DFT results

Task: estimate the HSE06 result for ZnCu₄Zr (F4̄3m, no. 216).
Answer: Poisson's ratio (Voigt–Reuss–Hill average) 0.297, polycrystalline longitudinal sound velocity 5.072 km s⁻¹, shear sound speed (polycrystalline) 2.727 km s⁻¹ and elastic-constant Debye temperature TD 376.9 K

Task: estimate the HSE06 result for Ir₂FeNb (P4/mmm, no. 123).
Answer: density of states within about 0.2 eV of the Fermi energy 0.252 states/eV per atom, spin polarization near the Fermi level -53.26 % and highest spin moment of any atom 3.258 Bohr magnetons